Computed values

compound  symmetry  case  functional  remark  result
C₂N₃Ti₅  C2/m  v_N⁰ defect (site 2 of 2), 30-atom supercell  DFT-PBEsol  -  electronic density of states near the Fermi level (within about 0.4 eV) 0.317 states/eV per atom
KO₃RbSn₂  R3̄m  v_K⁰ defect, 28-atom cell, chemical potentials of the pure elements  DFT-PBE  -  E_f 2.34 eV
(1 1 0) BeNi surface  Pm3̄m  7.3 Å thin film  DFT-PBEsol  -  work function Φ 5.22 eV
CdLi₂O₄Si  Pmm2  -  DFT-PBE  doubtful: it includes the strain energy of another functional's geometry  E_form -1.86 eV per atom
AgInSSe  I2₁2₁2₁  -  mBJ  -  calculated bandgap energy 1.16 eV
(101̄0) Al₃Pt₂ surface  P3̄m1  7.3 Å thin film  rSCAN  -  work function Φ 4.69 eV
(1 0 0) MoTaW surface  Fmm2  4.8 Å thin film  DFT (r2SCAN)  -  work function Φ 3.98 eV
As₂In₄NP  P1  Ge_N defect, 1 out of 4  DFT (LDA)  doubtful: the average over energy may be far from the value at the Fermi level itself, and can even change the other way  electronic density of states near the Fermi level (within about 0.4 eV) 0.163 states/eV per atom
Sn2S3Se  Cm  sheet, 4 layers  optB86b-vdW  doubtful  electron affinity χ 5.27 eV
(0 1 0) Ta₂W surface  Fmmm  9.2 Å thin film  DFT-PBEsol  -  electronic density of states near the Fermi level (within about 0.2 eV) 0.980 states/eV per atom
(112̄0) Ge₂SiSn surface  R3m  slab thickness 8.2 Å, H-passivated  MACE-MPA-0 (machine-learned potential)  -  surface energy γ relative to the bulk crystal and gas-phase H₂ 0.202 J/m^2
(1 0 0) GeNiPt surface  Pmmn  9.8 Å thin film  DFT (r2SCAN)  -  work function Φ 4.81 eV
Zr3WRu2Si3  Amm2  Hf substituting for Zr (site 1 of 2), 11.1% Hf  DFT-PBEsol  -  cell parameter a 3.498 Å; unit-cell parameter b 11.77 Å; cell parameter along the c axis 6.899 Å; average distance from the impurity site to the 11 nearest atoms 2.857 Å; relative change in volume per atom -0.265 %
ZrTiO₄ (zirconium titanate)  P2₁2₁2  (0 1 0) slab, 5.1 Å thin film  DFT-PBEsol  -  valence band maximum below the vacuum level 6.59 eV
Al₅In₃O₁₂  P1  -  DFT-PBEsol  doubtful  orientationally averaged effective hole mass (harmonic average) 4.802 m0
2H delafossite copper aluminum oxide  -  Hg_Al defect, -1% biaxial strain in the (0001) plane, 1/8 doping  DFT-PBEsol  doubtful  net magnetic moment of the simulation cell (spin only) 0.120 μ_B; maximum local spin moment 0.021 μ_B